{"formula": "SnCuTm", "sg": "P6₃/mmc", "xc": "r²SCAN", "states at Fermi level with spin-orbit coupling [per eV per atom]": 0.29}
{"formula": "LaAuBi2", "sg": "I4/mmm", "xc": "r2SCAN+rVV10", "states at Fermi level with spin-orbit coupling [per eV per atom]": 0.38}
{"formula": "Ni₄Ca₂Ge₃Sb", "sg": "P4̄m2", "xc": "r²SCAN", "states at Fermi level with spin-orbit coupling [per eV per atom]": 0.50}
{"formula": "SrCa2Pd8Pt", "sg": "R-3m", "xc": "r²SCAN", "states at Fermi level with spin-orbit coupling [per eV per atom]": 0.66}
{"formula": "MgTiAu2", "sg": "Fm-3m", "xc": "r²SCAN", "states at Fermi level with spin-orbit coupling [per eV per atom]": 0.65}
{"formula": "Pt₂Rh₅Fe", "sg": "I4/mmm", "xc": "r²SCAN", "states at Fermi level with spin-orbit coupling [per eV per atom]": 1.01, "cohesive energy with spin-orbit coupling [eV/atom]": 5.23}
{"formula": "AuCu₅Ge", "sg": "Cmmm", "xc": "r²SCAN", "states at Fermi level with spin-orbit coupling [per eV per atom]": 0.37}
{"formula": "Ga₁₂Hf₃Sc", "sg": "P4mm", "xc": "r²SCAN", "states at Fermi level with spin-orbit coupling [per eV per atom]": 0.21}